We ran r²SCAN+rVV10 on a film of hexagonal C(0001) on MgS(100) and found that its shortest distance across is 3.49 Å and its interface dipole is -0.320 eV.
We ran r²SCAN+rVV10 on a film of cubic CuI(110) on ScTaO₄(110) and found that its work of separation is 0.327 J/m², its shortest distance across is 1.95 Å and its interface dipole is 0.459 eV.
When P4/nmm SnO(001) on P-4m2 InGaP2(100) [zincblende (110)] is calculated with r²SCAN+rVV10, the work of separation is 0.506 J/m², the shortest distance across is 2.94 Å and the interface dipole is -0.867 eV.
When Y3Si5 on CdSe(000-1) is calculated with r²SCAN with HSE06 band edges (remark: this method failed a lab check: a barrier's change between two contacts on one III–V crystal; this method failed a lab check: a barrier's change between two nitrides or other such compounds on Si or Ge), the electron barrier is -0.459 eV and the hole barrier is 1.87 eV.
We ran r²SCAN+rVV10 on a film of TiSb₂(101) on BP(110) (remark: this method failed a lab check: work of separation) and found that its work of separation is 2.06 J/m².
When I4/mcm KN3(001) on R-3m LaCuO2(11-20) is calculated with r²SCAN+rVV10 with HSE06 band edges, the valence offset (film less substrate) is 0.0120 eV and the conduction offset (film less substrate) is 1.72 eV.
We ran r²SCAN+rVV10 on BiCo₂Sc₅ (space group P4/mmm, #123) and found that its volume is 19.7 Å³/atom.
When the PbS(110)/rhombohedral GeTe(112̄0) heterojunction is calculated with r²SCAN+rVV10 with HSE06 band edges, the valence offset (film less substrate) is -0.580 eV and the conduction offset (film less substrate) is -0.842 eV.